[r²SCAN on HSE06 geometries] diamond cubic Si in Fd-3m, Au on Si's site next to interstitial O, charge 0, spin 1/2, about Cs symmetry: spin population summed over all Au atoms = 0.16 electrons, spin population summed over all O atoms = 0.00 electrons, spin population summed over all Si atoms = 0.84 electrons